DFT results

atomic H adsorbed on Ru(10-15) precovered with 0.6 cymene per nm² (1.69 nm² cell, cymene: p-cymene) was studied in rev-vdW-DF2 (remark: the search may have missed a lower arrangement of the layer), where its d_min(H–Ru), adsorbate H to surface Ru equals 1.82 angstrom.

H* on O-precovered (13.4 nm⁻²) Ru/Si-terminated CsCl-type RuSi(110) (lateral cell area: 0.97 nm²) was studied in rev-vdW-DF2 (remark: the surface itself rearranges; the layer rearranges into a lower form than its reference; an adsorbed state may be short-lived; the layer has a lower arrangement that the search missed; may include a further rebuilding of the surface), where its d_min(H–Ru), adsorbate H to surface Ru equals 1.70 angstrom.